Simulation summary

Li3MgAu2 (space group P-3m1) was studied in r2SCAN, where its net magnetic moment equals 0.00 μB/atom.